- fcc silver(111) / fcc iridium(111), listed from the bottom up, matched at 12:13 surface cells, strained by up to 1.3%, each crystal's close-packed rows turned from the last one's by 16°: DFT-r2SCAN (remark: an idealized interface) net Bader charge per area of the lower Ag 1.0 e/nm², net Bader charge per area of the upper Ir -1.0 e/nm²